Simulation summary

Formula & Symmetry & Method & Result & expt. \\
\hline
Rb3LaSb2O6 & P-3m1, No. 164 & r2SCAN+rVV10 & D_calc 4.85 g/cm3; energy relative to competing phases -53 meV/atom; E_coh 4.63 eV per atom & - \\
Ti5Se4 & I4/m, No. 87 & Meep, on r2SCAN & 365 nm extinction ratio as a wire-grid polarizer 16.0 dB; WGP transmission T (λ = 365 nm) 65 % & - \\
ScNi3B2 & Imma & r2SCAN with the coupling to phonons & electronic heat capacity coefficient γel (r2SCAN functional) 10.44 mJ/(mol K²) & - \\
Cu7Ga & Fm-3m, No. 225 & r2SCAN & theoretical band-gap energy 0.0 eV & - \\
Cu2HgSiTeS3 & Cm & HSE06 & theoretical direct band gap 1.25 eV & - \\
MnPtSO6 & P-31c & r2SCAN+U & theoretical band-gap energy 2.7 eV & - \\
Rh2Sn3S3 & R-3, No. 148 & r2SCAN+rVV10 & magnetic moment per atom 0.0 μB/atom & - \\
MgTi4N5 & Immm & anisotropic Eliashberg theory in r2SCAN & anisotropic Migdal–Eliashberg critical temperature Tc (r²SCAN, SOC-corrected where applicable) 9.1 K & - \\
BaIn2Sb4 & Pnma, No. 62 & r2SCAN & D_calc 6.06 g/cm3; energy relative to competing phases 18 meV/atom; E_coh 2.93 eV per atom & density = 6.327 g/cm³ (orthorhombic, calculated from lattice parameters) \\
BiCd2O2(AsO4) & Cmc2_1, No. 36 & DD-r2SCANH with spin-orbit coupling & offset of the lowest direct gap above the band gap computed with DD-r²SCANH 0.00 eV & - \\
(0001)-oriented Fe2Co2Ge surface & R-3m, No. 166 & r2SCAN & surface formation energy 2.1 J/m^2 & - \\
Cd4GeSe6 & Cc, No. 9 & HSE06 & theoretical band-gap energy 1.7 eV & band gap = 1.77 eV (single crystal, direct, photocurrent quantum yield spectra) \\